DFT results

Q: What does PBEsol give for orthorhombic NiSiGe [Pmn2_1]?
A: The calculated band gap is 0.00 eV.

Q: What does LDA (VWN) give for CoP [I41md]?
A: The density of states within about 0.2 eV of the Fermi level is 0.838 states/eV per atom and the mean Fermi velocity is 2.799 10⁵ m/s.

Task: estimate the rVV10 result for trigonal Hf2ZrS2Se4 [P3m1] (constrained to the ZrPt2S2Se4 lattice) (remark: without LO-TO splitting).
Answer: highest zone-center phonon frequency 312 cm⁻¹

Q: What does PET-OMAD-S (machine-learned potential) give for MgRhZn [Amm2] (remark: without LO-TO splitting)?
A: The highest zone-center phonon frequency is 327 cm⁻¹.